Within r²SCAN ΔSCF on r²SCAN+rVV10 geometries, a surface Ru atom (bonded to 9 Ru, and to 2 C of the adsorbate; 0.1 Å above the adsorbate-free surface's top heavy atom; one of 2 alike) beside reacted Pt(MeCp)Me3 (split into C2H6Pt (on Ru), C6H7 (on Ru) and CH3 (on Ru)) on pristine ruthenium (0001) substrate (coverage 0.99 × 10¹⁴ cm⁻²) (remark: its lab check passed, but had no case like this; other products may be lower) is found to have a Ru 3d5/2 BE (vs. EF, one-point calibration to experiment) of 279.68 eV, a Ru 3d5/2 CLS relative to the substrate component of -0.32 eV, a Ru 3d5/2 XPS shift due to initial-state effects, measured from the substrate's own peak of -0.32 eV and a final-state (screening) contribution to the Ru 3d5/2 binding energy shift from the substrate line of 0.00 eV.
the Σ59 (553)[1-10] symmetric tilt grain boundary in diamond-cubic Ge was studied in DFT-PBEsol (remark: not checked against measurements; may depend on the cell's size), where its work of separation, W_sep equals 1.91 J/m².
Within ωB97M-V//ωB97X-D3(BJ), gaseous WOCl2 (name: dichlorooxotungsten) (remark: not checked against measurements) is found to have a VDE of the anion of 2.10 eV.
A Zn atom (bonded to 4 O; 3.56 Å from the defect) at an O vacancy holding one H (charge +1; as H on metal; the missing O was bonded to 1 In, 1 Ga and 2 Zn; nearest metals Zn at 2.0 Å, Zn at 2.0 Å, In at 2.2 Å, Ga at 2.5 Å and Zn at 3.4 Å) in amorphous In-Ga-Zn oxide (In:Ga:Zn = 1:1:2) was studied in DFT-r2SCAN (remark: such values missed their lab check; a learned potential made the glass), where its QCC C_Q for Zn-67 equals 13.2 MHz and its ηQ equals 0.76.
Within r²SCAN on HSE06 geometries, a pair made of Hf-site Si and O-site C (SiHf–CO) in baddeleyite-type HfO2 (charge +1, spin 1/2, on the O site with 4 Hf at a mean 2.20 Å, about C1 symmetry, nucleus: O with 3 Hf at 2.06 to 2.16 Å, 2.85 Å from the atom with the most spin) (remark: this charge is never the stable one; in a test radical the isotropic part was over 25% off the all-electron value) is found to have an a_iso(¹⁷O) of -6.28 MHz and an A_dip(¹⁷O) (A∥ = A_iso + 2A_dip) of -1.72 MHz.
Within DFT-HSE06, Zn on Sn's site in rutile SnO2 [P42/mnm] (remark: a further charge may be stable) is found to have a highest stable defect charge state of 1 e and a lowest thermodynamically stable charge state of -2 e.
The reaction AlMe2(OiPr) → AlMe2* + OiPr* (AlMe2(OiPr) = isopropoxodimethylaluminium) on clean (111) surface of copper (slab cell with a surface area of 0.88 nm²) was studied in r²SCAN+rVV10 (remark: not checked against measurements), where its reaction energy with the products still adsorbed, referenced to the separated reactants equals -0.96 eV.
Within harmonic transition-state theory on RPBE//rev-vdW-DF2, POF3(a) → PF2O(a) + F(a) on the Rh(111) facet (remark: no saddle, as the path falls straight to the products) is found to have a log10 kb (s⁻¹ per site, unit coverages) at 300 °C of 5.1 and a log₁₀ of the surface reaction probability per collision from the gas phase at 300 °C of -9.8.